{"formula": "Si(100)-2×1 with the dangling bond of every dimer atom saturated by one Cl", "case": "etch step (*Si)2SiCl2 + H2O(g) → (*Si)SiCl2(OH) + *SiH (H2O breaking the Si-Si back bond; once the site has reacted with 1 Cl2), 1.18 nm² cell", "xc": "r²SCAN+rVV10", "remark": "this method missed its lab check on barriers; includes the strain of a crowded layer", "E_a (from the adsorbed state) [eV]": 0.28, "TS energy relative to isolated reactants [eV]": 0.10, "reverse barrier [eV]": 1.72, "overall barrier height (largest energy of any state relative to any preceding state) [eV]": 0.28}
{"formula": "methyl-terminated amorphous SiO2 with residual OH (2.8 Si-CH3 and 1.4 OH per nm²), a model of SiOCH", "case": "reaction Ru(cymene)(chd) → Ru(cymene)* + chd (Ru(cymene)(chd) = (1,3-cyclohexadiene)(p-cymene)ruthenium), 1.45 nm² cell", "xc": "optB88-vdW//r²SCAN+rVV10", "remark": "r2SCAN+rVV10 missed its lab check on barriers; a higher saddle may lie on the way; a lower path may exist; one patch of a glass that a learned potential made; the slab may have a lower form", "activation barrier relative to the adsorbed state [eV]": 3.45, "E_TS relative to the separated reactants [eV]": 2.22}
{"formula": "Cl-passivated Si(001)-(2×1)", "case": "reaction Si2H6(g) + Cl* → SiH3* + SiH3Cl(g) (exchange with a surface group; the two bonds swap partners) at a surface Ge atom next to Si, 2.36 nm² cell", "xc": "rev-vdW-DF2//r²SCAN+rVV10", "remark": "not checked against measurements", "E_a from the adsorbed state [eV]": 2.02, "E_TS relative to separated reactants [eV]": 1.80, "activation energy of the reverse reaction starting from the adsorbed products [eV]": 2.28}
{"formula": "a-Al2O3 (7.2 OH/nm²)", "case": "reaction C4H11Si* + H* → C4H10 + H2Si* at a full inhibitor layer of butylsilane (bound by SiH3(nBu) + H* → SiC4H11* + H2; 2.7 per nm²), 1.11 nm² cell", "xc": "HSE06-D3(BJ)//r²SCAN+rVV10", "remark": "r2SCAN+rVV10 missed its lab check on layers' densities and losses; one patch of a glass that a learned potential made; the slab has a lower form", "E_a [eV]": 1.87, "reaction energy with products adsorbed [eV]": -0.55, "ΔE_r (gaseous product desorbed) [eV]": 0.15, "desorption energy E_des of the gas-phase product [eV]": 0.70}
{"formula": "amorphous Si3N4 with 4.3 NH2 and 4.3 NH per nm²", "case": "reaction N-H* + Mo(NtBu)2(NMe2)2 → N-Mo(NtBu)2(NMe2)* + HNMe2 (Mo(NtBu)2(NMe2)2 = bis(tert-butylimido)bis(dimethylamido)molybdenum), 2.33 nm² cell", "xc": "rev-vdW-DF2//r²SCAN+rVV10", "remark": "r2SCAN+rVV10 missed its lab check on barriers; its edge-sharing tetrahedra may be unusually reactive; one patch of a glass that a learned potential made; the slab has a lower form", "activation barrier relative to the adsorbed state [eV]": 0.70, "E_TS relative to the separated reactants [eV]": -0.23}
{"formula": "amorphous TiO2 with 4.1 OH per nm², carrying the product of O-H* + Ru(tmm)(CO)3 → O-Ru(CO)3(tmm·H)*", "case": "reaction Ru(CO)3(tmm·H)* + H2 → Ru(CO)2(tmm·H)(H2)* + CO, 1.46 nm² cell", "xc": "ωB97M-V//r²SCAN+rVV10", "remark": "not checked against measurements; a lower path may exist; one patch of a glass that a learned potential made", "activation barrier relative to the adsorbed state [eV]": 1.53, "E_TS relative to the separated reactants [eV]": 1.41}
{"formula": "hydrogenated amorphous SiCN with 21 atomic percent hydrogen (simulated as Si46N32C26H28)", "case": "reaction Si-H + H2O → Si-OH + H2 of one molecule with one Si-H bond, at one 1.49 Å bond picked as typical, with the attacked Si bonded to 1 H, 1 N and 2 C, and the leaving H to 1 Si", "xc": "r²SCAN on r²SCAN+rVV10 geometries", "remark": "barely checked against measurements; the glass is a bond-switching model; other bonds change too; this glass's gap and easiest reactions may be those of defects; probably about 0.2 eV too low, to judge by coupled cluster on molecules", "barrier height from the molecule's lowest-energy configuration adjacent to the bond [eV]": 1.78}
{"formula": "amorphous HfO2 with 6.7 OH per nm²", "case": "reaction C4H12NSi* + H2O → C4H13NOSi + H* at a full inhibitor layer of bis(dimethylamino)dimethylsilane (bound by SiMe2(NMe2)2 + H* → SiC4H12N* + C2H7N; 1.7 per nm²), 1.19 nm² cell", "xc": "ωB97M-V//r²SCAN+rVV10", "remark": "r2SCAN+rVV10 missed its lab check on layers' densities and losses; one patch of a glass that a learned potential made; the saddle covers only part of the step", "activation barrier relative to the adsorbed state [eV]": 1.40, "E_TS relative to the separated reactants [eV]": 0.82}
{"formula": "a-InGaZnO4 with 6.9 OH/nm²", "case": "etch step *Ga + *OH + HCl(g) + H2O(g) → *Ga-Cl + H2O(g) + H2O(g) (HCl turning OH into H2O, with H2O as the proton's relay, with its Cl going to Ga), 1.16 nm² cell", "xc": "r²SCAN+rVV10", "remark": "not checked against measurements; no saddle was found; one patch of a glass that a learned potential made; the barrier from the intact adsorbed state is unknown; the surface is metastable, as it has a lower form", "transition-state energy relative to the initial state of the path [eV]": 0.00, "overall barrier height with desorption, max(E_j − E_i) for state j after state i [eV]": 1.24}
{"formula": "amorphous AlOF", "case": "ligand transfer F* + TiCl4 → Cl* + TiFCl3, which hands Cl to a top Al atom (originally bonded to 4 F and 2 O), 1.39 nm² cell", "xc": "r²SCAN+rVV10", "remark": "this method missed its lab check on barriers; a higher saddle may lie on the way; a lower path may exist; one site of one small amorphous model; the barrier may be largely the molecule's release from another site; the starting site has a lower form", "E_a from the adsorbed state [eV]": 1.62, "transition state energy with respect to the separated reactants [eV]": 0.09, "E_a,rev (from the adsorbed products) [eV]": 0.65}
{"formula": "H-covered Ge(111)", "case": "reaction SnCl4(g) + H* → SnCl3* + HCl(g) (exchange with a surface group; the two bonds swap partners) at a surface Ge atom, 1.25 nm² cell", "xc": "HSE06-D3(BJ)//r²SCAN+rVV10 with a ωB97M-V cluster correction", "remark": "not checked against measurements; a lower path may exist", "E_a from the adsorbed state [eV]": 1.87, "E_TS relative to separated reactants [eV]": 1.39, "activation energy of the reverse reaction starting from the adsorbed products [eV]": 2.28, "overall kinetic barrier for reaction and desorption (largest cumulative climb between any state and a later one) [eV]": 1.87}
{"formula": "pristine (100) surface of TiN", "case": "reaction EtSH → SH* + C2H5* (EtSH = ethanethiol), 1.16 nm² cell", "xc": "RPBE//r²SCAN+rVV10", "remark": "r2SCAN+rVV10 missed its lab check on barriers; a lower path may exist", "activation barrier relative to the adsorbed state [eV]": 1.04, "E_TS relative to the separated reactants [eV]": 1.08}
{"formula": "amorphous Si2N2O with 1.7 NH2, 3.4 OH and 3.4 NH per nm²", "case": "reaction AsH3 → AsH2* + H* (with the H going to the surface's N or O, opening one of the surface's Si-N bonds), 1.18 nm² cell", "xc": "optB88-vdW//r²SCAN+rVV10", "remark": "r2SCAN+rVV10 missed its lab check on barriers; its edge-sharing tetrahedra may be unusually reactive; one patch of a glass that a learned potential made; the slab has a lower form", "activation barrier relative to the adsorbed state [eV]": 1.75, "E_TS relative to the separated reactants [eV]": 1.40}